| formula | symmetry | system | method | remark | work function φ [eV] |
|---|---|---|---|---|---|
| Mo2ZrSiC4 | P3m1, no. 156 | (11-20) face, thickness t = 8.5 Å | DFT-HSE06 | - | 3.9 |
| lanthanum copper tin antimonide LaCu2SnSb | - | (110) surface slab, approximately 9 Å in thickness, {100}-oriented in the parent tetragonal frame, silver in place of the outermost copper | optPBE-vdW | - | 4.1 |
| MgPt5Pd2 intermetallic | I4/mmm, no. 139 | (100) face, thickness t = 5.8 Å | BEEF-vdW | - | 5.3 |
| HfTi4MoN6 | C2/m | (110) surface, 8.6 Å film | DFT-r2SCAN | - | 3.0 |
| ordered PbS0.5Se0.5 | I4_1/amd, no. 141 | (110) face, thickness t = 6.4 Å | DFT-HSE06 | doubtful | 4.4 |
| YPd2Sn intermetallic | P6_3/mmc, no. 194 | (10-10) face, thickness t = 11.8 Å | optB86b-vdW | - | 3.8 |
| VW8 intermetallic | I4/mmm, no. 139 | (100) face, thickness t = 14.1 Å | r2SCAN+rVV10 | - | 4.3 |
| Pd2AsSe | P21/c | (001) surface, 5.7 Å film | TM | - | 4.9 |